HSE06 on r2SCAN geometries gives a Ga atom (with a share of the trapped electrons; neighbours O at 1.88, 1.89 and 1.91 Å; nearest metal In at 2.79 Å; 3.29 Å from the defect) at interstitial H (charge -1; as a hydroxyl; nearest metals Ga at 2.6 Å, Zn at 2.6 Å, Zn at 2.8 Å, In at 2.9 Å and In at 3.1 Å) in InGaZnO4 in the amorphous state (remark: such values missed their lab check; a learned potential made the glass; metals trap two of the electrons, and in HSE06 such forms are almost never as stable as charge +1) a quadrupole coupling C_Q of ⁷¹Ga of -18.3 MHz and a field-gradient asymmetry η of 0.69.